## Mo1 O12 Re3 (space group P4/mmm, tetragonal), V_O× (site 4 of 4), 32-atom simulation cell
r2SCAN meta-GGA results
density of states within about 0.4 eV of the Fermi energy: 0.253 states/eV per atom